{"compound": "tantalum vanadium oxide (TaVO5)", "space_group": "Pm", "system": "lattice parameters set to TaNbO5 values", "method": "PW91", "calculated band-gap energy [eV]": 0.56}
{"compound": "potassium lithium niobium oxide (KLiNb2O6)", "space_group": "R3m", "system": "+1.6% biaxial strain parallel to (0001), zero out-of-plane strain", "method": "PW91", "calculated band-gap energy [eV]": 2.13}
{"compound": "In3AlP2As2", "space_group": "Pm", "method": "PBEsol", "calculated band-gap energy [eV]": 0.38}
{"compound": "GeSc2Se2Te2", "space_group": "I-4m2", "method": "r²SCAN", "calculated band-gap energy [eV]": 0.34}